Computed values

Task: estimate the r2SCAN result for tetragonal Cd₄SbAsBr₂ [I-4].
Answer: mean electron effective mass 0.11 electron masses

Q: What does AM05 give for Rb2Li2ZnCdSe4 [C222]?
A: The mean electron effective mass is 0.19 electron masses.